Calculated properties

Crystal; Theory; Maximum interstitial hole radius (hole center to nearest nucleus) [Å]
the Σ21 (541)[-111] symmetric tilt grain boundary in fcc Al; r²SCAN; 2.17